Calculated properties

Formula, Space group, Functional, Bulk modulus K [GPa], measured
Hf2Zn3, I4/mmm, r²SCAN, 112, -
rock-salt TaC, Fm-3m, PBEsol, 346, bulk modulus 330 GPa
Ag3TaTe4, P-43m, r2SCAN+rVV10, 22, -
Cu2ZnGeTe2Se2, C2, r2SCAN+rVV10, 64, -
SrCu3Si2, C2/m, r²SCAN, 90, -
Mg6FeO8, Fm-3m, r²SCAN, 149, -
Ca2AuN, Cmcm, r²SCAN, 65, -
AgAsS, Pnma, r²SCAN, 53, -
Sr2Ga2S5, Pbca, r2SCAN+rVV10, 47, -
Ba2(CN2)F2, Cmce, r²SCAN, 61, -
ordered RaHf0.75Ti0.25O3, P4/mmm, r²SCAN, 168, -
Al4SiO7, Pmn21, r²SCAN, 68, -